Calculated properties

| Crystal | Case | Theory | Remark | Result |
|---|---|---|---|---|
| atomic S adsorbed on clean Ru(0001) | adsorbate loading of 0.99 per nm² | vdW-DF2 | - | shortest bond from adsorbate S to surface Ru 2.37 Å |
| elementary step CH3C(CH3)N* + O* → CH3C(CH2)N* + OH* on Mo(110) | - | optB88-vdW//rev-vdW-DF2 | the same calculation in rev-vdW-DF2 missed its lab check | activation barrier from the separately adsorbed reactants 1.36 eV |
| F-covered Cu(110) at a coverage of 2.8 F atoms/nm², starting from the clean surface | removal of one surface atom as CuF(g), 0.72 nm² surface cell | rev-vdW-DF2//r2SCAN+rVV10 | not checked against measurements; an upper bound | removal energy (at the easiest site found, with any ligands taken from the surface) 3.74 eV |
| non-crystalline SiO2 carrying 4.1 OH per nm² of surface | O atom (in a molecule with no bond to the surface; bonded to C; accepting 2 H bonds from O) of intact adsorbed hexafluoroacetylacetone (enol), coverage = 0.69/nm2 | PBEsol ΔSCF on r2SCAN+rVV10 geometries | not checked against measurements; one small patch, and a learned potential made the glass; the surface is metastable, as it has a lower form | core-level O 1s binding-energy shift (relative to O bonded to C in gaseous Hhfac) -0.47 eV |